Computed values

r2SCAN on r2SCAN+rVV10 geometries run on amorphous Si3N4, reaction Si-N + H2 → Si-H + H-N of one molecule with one Si-N bond, mean over 3 typical bonds (remark: the same calculation in r2SCAN+rVV10 missed its lab check on reaction energies; a learned potential made the glass; many such bonds gave no path; at some sites the attacked bond doesn't fully break) finished: energy of the product minus that of the free molecule plus the empty glass = 1.37 eV
RPBE//rev-vdW-DF2 run on cleavage of chlorine from surface-bound SiClOH, with SiOH and Cl both staying adsorbed, on tetragonal WSi2(112) terminated by silicon (remark: not checked against measurements) finished: ΔrE for separately adsorbed species = -0.23 eV
r2SCAN+rVV10 run on a-HfO2 with an OH site density of 6.7 sites/nm², reaction O-H* + HfI4 → O-HfI3* + HI at a full inhibitor layer of trimethoxy(propyl)silane (bound by Si(nPr)(OMe)3 + H* → SiC5H13O2* + CH4O; 2.5 per nm²), less one molecule per cell,, 1.19 nm² surface unit cell (remark: not checked against measurements; one patch of a glass that a learned potential made) finished: reaction energy from the separated reactants to the separated products = -0.77 eV
RPBE//rev-vdW-DF2 run on the reaction Al(iPr-amd)Cl* → Al(iPr-amd)* + Cl* on Al-terminated θ-CuAl2(001), iPr-amd: N,N'-diisopropylacetamidinate (remark: this method puts whole depositions too far uphill) finished: ΔrE for separately adsorbed species = 0.34 eV
optB88-vdW//r2SCAN+rVV10 run on W (110), bare, reaction Ru(tmm)(CO)3 → Ru(tmm)(CO)2* + CO* (Ru(tmm)(CO)3 = tricarbonyl(trimethylenemethane)ruthenium) at a full inhibitor layer of 3-hexyne (bound by hexyne → C6H9* + ½ H2; 3.4 per nm²), 1.48 nm² surface unit cell (remark: not checked against measurements) finished: ΔE_rxn (separated reactants → adsorbed products) = -0.01 eV
optB88-vdW//rev-vdW-DF2 run on the reaction CH3CNCH3* + O* → CH3NCCH2* + OH* on Cu(111) (remark: not checked against measurements) finished: ΔrE for separately adsorbed species = 0.29 eV
RPBE//rev-vdW-DF2 run on CH3OH* → CH3* + OH* on N/Ti-terminated TiN(100) (remark: not checked against measurements) finished: ΔrE for separately adsorbed species = -0.90 eV
rev-vdW-DF2 run on reaction Rh(Me-amd)(CO)* → Rh(Me-amd)* + CO* on Si-terminated MnP-type RhSi(011) (axes b < a < c), Me-amd: N,N'-dimethylacetamidinate (remark: this method puts whole depositions too far uphill) finished: ΔrE for separately adsorbed species = 0.56 eV